## silver cadmium vanadium oxide AgCdVO4 (space group Fdd2, no. 43)
DFT-r2SCAN results
enthalpy of formation: -1.7 eV atom⁻¹

## tetragonal BiOI (space group P4/nmm, no. 129)
r²SCAN+D4 results
smallest energy separation to the next band among states near the valence band maximum: 0.00 eV
m_h* along the lightest direction: 0.51 m0
highest hole effective mass in any crystal direction: 10.53 m0
energy separation to the next band at the valence band maximum: 0.13 eV
mean in-plane effective mass of holes m_h*: 0.51 m0

## CdLi2GeSe4 (space group Pmn2_1, no. 31)
DFT-r2SCAN results
magnetic moment per atom: 0.0 μB/atom

## TbBa2SbO6 (space group Fm-3m, no. 225)
DFT-r2SCAN results
remark: 4f levels left out
calculated minimum direct band gap: 4.71 eV

## La-Ir-Zn compound LaIr3Zn2 (space group P6/mmm, no. 191)
DFT-r2SCAN results
volumetric mass density: 13.46 g/cm^3
energy relative to competing phases: 37 meV/atom
cohesive energy (E_coh): 5.22 eV atom⁻¹
Fermi-level density of states: 0.64 per eV per atom

## TcSb (space group P63/mmc)
DFT-r2SCAN results
mean atomic volume: 20 Å³ per atom

## AlSiTe (space group R-3m, no. 166)
derived from a calculation of masses (PBEsol's bands fitted to HSE06's, without spin-orbit coupling) results
limited electron density-of-states effective mass (HSE06): 2.35 m0

## yttrium palladium telluride Y4PdTe4 (space group P-43m, no. 215)
r²SCAN, from the optical spectrum results
conduction-electron plasma energy: 4.78 eV

## Li-Sc-Pt compound LiScPt2 (space group Fm-3m, no. 225)
DFT-r2SCAN results
enthalpy of formation: -1.0 eV atom⁻¹

## barium bismuth vanadium oxide Ba2BiVO6 (space group Cmc2_1, no. 36)
r²SCAN, for one domain at 0 K results
unsigned longitudinal piezoelectric modulus d in the c direction: 2.2 pC/N

## lutetium aluminum carbide LuAl3C3 (space group P6_3/mmc, no. 194)
DFT-HSE06 results
calculated VBM–CBM gap: 0.7 eV

## Ta-Nb-Pd compound Ta2NbPd2 (space group I4/mmm, no. 139)
DFT-r2SCAN results
enthalpy of formation: -0.3 eV atom⁻¹

## Pd2OCl2 (space group I41/amd)
DD-r²SCANH with spin-orbit coupling results
offset of the lowest direct gap above the band gap computed with DD-r²SCANH: 0.23 eV

## calcium beryllium aluminum silicide CaBeAl2Si (space group I4mm, no. 107)
DFT-r2SCAN results
volumetric mass density: 2.52 g/cm^3
energy relative to competing phases: -1 meV/atom
Fermi-level density of states: 0.22 per eV per atom

## Hf2BBi (space group P63/mmc)
DFT-PBEsol results
electron-phonon-coupling-weighted log-average phonon energy: 13.8 meV
London penetration depth λ_L in the clean limit: 48 nm
intrinsic coherence length ξ_0: 1876 nm
λ_ep⟨(ħω)²⟩: 287 meV²

## RbHf2Se6 (space group Immm)
r²SCAN+rVV10 results
mean atomic volume: 25 Å³ per atom